* SrHBr [P4/nmm]: rev-vdW-DF2 net moment 0.00 μB per atom
* SnK2Se3 [Cmc21]: r²SCAN+rVV10 net moment 0.00 μB per atom